Compound  Symmetry  System  Method  Remark  Result
ZnSiO3  C2/m  under uniaxial strain of -0.75% in the [010] direction  PET-OMat-S (machine-learned potential)  -  strain energy 0.529 meV per atom; σ_uniaxial (tensile > 0) -2.276 GPa
PtS2  P-3m1  [1-100] axis strained by +3%, remaining dimensions unchanged  MACE-MPA-0+D3(BJ) (machine-learned potential)  doubtful: it relaxed to a cell whose proportions differ from the given one's by over 8%  strain energy 9.167 meV per atom; σ_uniaxial (tensile > 0) 5.228 GPa
Ge3Si3N8  P-6  +1% uniaxial strain along [0001]  PET-OMat-S (machine-learned potential)  -  strain energy 1.460 meV per atom; σ_uniaxial (tensile > 0) 4.019 GPa
SnGeO4  Pmn2_1  under uniaxial strain of +4.5% in the [100] direction  rigid-ion Morse (force field)  -  strain energy 21.81 meV per atom; σ_uniaxial (tensile > 0) 14.22 GPa
Hg3STe2  P3m1  +0.75% uniaxial strain along [0001]  DFT (LDA)  -  strain energy 0.316 meV per atom; σ_uniaxial (tensile > 0) 0.456 GPa
Nb2O5  Pbam  +1.5% equibiaxial strain in (001)  DFT-r2SCAN  -  strain energy 2.717 meV per atom; mean in-plane stress σ∥ (positive = tensile) 1.765 GPa
Pb2P2O7  P2_1/c  +4.5% biaxial strain parallel to (001), zero out-of-plane strain  MACE-MPA-0 (machine-learned potential)  -  strain energy 10.07 meV per atom; mean in-plane stress σ∥ (positive = tensile) 1.801 GPa
Zn3Mg2O5  R-3m  under uniaxial strain of +2% in the [11-20] direction  PET-OMAD-S (machine-learned potential)  -  strain energy 2.720 meV per atom; σ_uniaxial (tensile > 0) 4.433 GPa